DFT results

formula; space group; case; functional; work function [eV]
Pd13Si2; P-1; (1-21) surface; r2SCAN; 5.00
FeCo2B; Pnma; (110) surface; r2SCAN; 4.87
hafnium silicide Hf₃Si; No. 86; (211) slab; r2SCAN+rVV10; 4.22
CaPtGa₄ intermetallic; No. 63; (112) slab; r2SCAN+rVV10; 4.09
vanadium chromium carbide V₂Cr₂C₃; No. 12; (201) slab, without spin polarization; PBEsol; 4.11
ScRuAl; P-6m2; (0001) surface; r2SCAN; 3.98
Li₂Mg₂Cu intermetallic; No. 166; (112̄0) slab; r2SCAN; 3.70
NiIr4; I4/m; (121) surface; r2SCAN; 5.39
TiNiSi-type LaPtSn; No. 62; (010) slab; r2SCAN+rVV10; 3.69
cerium platinum silicide CePt₂Si₂; No. 129; (101) slab; r2SCAN; 3.02
HfTiRe intermetallic; No. 129; (001) slab; r2SCAN; 3.68
Cu2InO4; C2/m; (001) surface; r2SCAN; 6.37
PtZnBi intermetallic; No. 216; (110) slab; r2SCAN; 4.39
vanadium carbide V₂C; No. 164; (011̄2) slab; PBEsol; 4.01
YHf2B6; P6/mmm; (10-13) surface; r2SCAN; 3.73
zirconium germanide ZrGe₂; No. 63; (010) slab; PBEsol; 4.26
yttrium hafnium nitride YHf₂N₃; No. 164; (101̄3) slab; PBEsol; 2.46
Hf₃OsCu₂ intermetallic; No. 164; (101̄1) slab; r2SCAN; 3.51
V₃Mn₂Ru intermetallic; No. 123; (110) slab; r2SCAN; 4.60
antiperovskite La₃PbC; -; (211) slab; r2SCAN+rVV10; 2.59
Ba₃Ag₃Cd₂ intermetallic; No. 63; (021) slab; r2SCAN; 2.50
Ag2CoO5; C2/c; (20-1) surface; r2SCAN; 6.21
scandium tantalum nitride Sc₃TaN₄; No. 194; (101̄0) slab; r2SCAN+rVV10; 2.99
V₂Ru₃Be intermetallic; No. 164; (101̄2) slab; r2SCAN; 4.81
Th2Hg; I4/mcm; (111) surface; r2SCAN; 3.32
Pd2Pt3; I4/mmm; (103) surface; r2SCAN; 5.31
Zr2N; P42/mnm; (221) surface; r2SCAN; 3.15
nickel zinc silicide Ni₈ZnSi₂; No. 12; (511̄) slab, without spin polarization; r2SCAN; 5.04
TaPt intermetallic; No. 123; (100) slab; r2SCAN; 4.39
PaMnSi2; Pnma; (010) surface; r2SCAN+rVV10; 3.82
Y₂InSn₃ intermetallic; No. 65; (130) slab; r2SCAN; 4.20
LaNiIn intermetallic; No. 189; (101̄0) slab, without spin polarization; r2SCAN; 2.77